Task: estimate the hybrid DFT (HSE06) result for V_O near the Al2O3/InP(001) interface (In-terminated InP) (4.6 Å into the amorphous Al2O3 from interface 1, the upper cation-terminated (001) face of InP against Al2O3, at a site bonded to 3 Al) (remark: one site in one model; one charge is only metastable; a charge may be bound only by the small cell; this method missed its lab check; includes rebonding).
Answer: vertical level above valence band of InP (charge 0 to +1) 0.39 eV, relaxation energy after the vertical transition (charge 0 to +1) 2.13 eV and mass-weighted displacement ΔQ between the charge states (+1/0) 11.4 amu^½ Å